Computed values

PdF3 (R-3c)
functional: BLYP
remark: without LO-TO splitting
highest zone-center phonon frequency: 476 cm⁻¹

orthorhombic CaO2 (Immm, No. 71), -0.75% biaxial strain in the (100) plane
functional: r²SCAN
remark: without LO-TO splitting
highest zone-center phonon frequency: 901 cm⁻¹

Cs4TlI4Cl (I4), +1.6% uniaxial strain along [100]
functional: PBEsol
remark: without LO-TO splitting
highest zone-center phonon frequency: 111 cm⁻¹

tetragonal Zr3RuCd2 (P4/mmm, No. 123), on the lattice of Ti3RuCd2
functional: PET-OMat-S (machine-learned potential)
remark: without LO-TO splitting
highest zone-center phonon frequency: 253 cm⁻¹